According to r²SCAN, hexagonal lanthanum oxysulphide (P-3m1) (under biaxial strain of +0.8% in the (0001) plane) has a strain normal to the (0001) plane of -0.689 %.
At the revPBE level, CuNb2Ru (I4/mmm) shows a density of states within about 0.2 eV of the Fermi level of 0.773 states/eV per atom and a mean Fermi velocity of 4.489 10⁵ m/s.
According to HSE06@PBE, Be2CaP2 (P-3m1) has a calculated band gap of 1.46 eV.
According to PET-OMAD-S (machine-learned potential), CuZn (R-3m) has a shear modulus (Hill average) of 31.09 GPa, a Young's modulus (Hill average) of 86.01 GPa, an elastic constant C11 of 125.8 GPa, an elastic constant C12 of 120.9 GPa, an elastic constant C44 of 92.28 GPa and a highest zone-centre vibration of the computed cell of 206.5 cm⁻¹. When CuZn (Pm-3m) is measured, the shear modulus is 36.9 GPa (298 K, Hill average of single-crystal elastic constants, ultrasonic). When CuZn (bcc) is measured, the Young's modulus is 98.067 GPa (polycrystal).